DFT results

According to DFT-PBEsol, Hf2Au2InGa (R3m) (1 + 1 superlattice) has a bulk modulus B_0 of 132 GPa.
Measurements on BaTiO3 (perovskite, P4mm) find a band gap of 3.22 eV. At the DFT-HSE06 level, rhombohedral BaTiO3 shows a calculated bandgap of 4.0 eV.
According to DFT-r2SCAN, TaTiNbMo3 (P2/m) ((1,1) superlattice) has a crystal density of 10.24 g/cm3, an average nearest-neighbour interatomic distance of 2.730 angstrom, a unit-cell parameter a of 6.465 angstrom, a b of 3.197 angstrom, a c of 10.04 angstrom and a β (conventional cell) of 107.6 °.
At the optPBE-vdW level, Pt6AlGa (Fm-3m) ((1,1) superlattice) (remark: doubtful: it includes the strain energy of another functional's geometry) shows a formation energy per atom of -0.5 eV/atom.
According to DFT-PBEsol, Zn4TeSSe2 (P222_1) ((2,2) superlattice) has a cell volume per atom of 23 Å³/atom.
In experiments on MoIr3 (P63/mmc), a = 5.487, c = 4.385 Å (MgCd3 type). According to DFT-r2SCAN, D019 MoIr3 has a unit-cell parameter a of 5.512 angstrom, a c of 4.396 angstrom, a crystal density of 19.31 g/cm3, an average nearest-neighbour interatomic distance of 2.713 angstrom and a mean Mo–neighbor distance (12 nearest neighbors) of 2.736 angstrom.
At the LAK level, Cu3Ni3Li2 (R-3m) ((1,1) superlattice) shows a density of states N(E) averaged over approximately E_F ± 0.4 eV of 0.727 states/eV per atom.
At the DFT (LDA) level, CsMnBr3 (P63/mmc) (remark: not the ground state) shows a net magnetization of 1.0 μB per atom.